{"formula": "Mg3Nb6O11", "sg": "P-3m1", "xc": "r2SCAN with HSE06 band edges", "p-type limit of E_F − E_V [eV]": -0.28, "n-type doping limit below the CBM [eV]": -0.41}
{"formula": "zircon-type LuVO4", "sg": "I41/amd", "xc": "r2SCAN with HSE06 band edges", "remark": "only lower bounds", "p-type limit of E_F − E_V [eV]": 1.18}
{"formula": "Lu4Hf3O12", "sg": "P-1", "xc": "r2SCAN with HSE06 band edges", "p-type limit of E_F − E_V [eV]": 1.88, "n-type doping limit below the CBM [eV]": 1.28}
{"formula": "double perovskite Sr2AlNbO6", "xc": "r2SCAN with HSE06 band edges", "remark": "only lower bounds", "p-type limit of E_F − E_V [eV]": 1.05, "n-type doping limit below the CBM [eV]": 0.11}
{"formula": "monoclinic AlNbO4", "sg": "C2/m", "xc": "r2SCAN with HSE06 band edges", "remark": "only lower bounds", "p-type limit of E_F − E_V [eV]": 2.08, "n-type doping limit below the CBM [eV]": -0.19}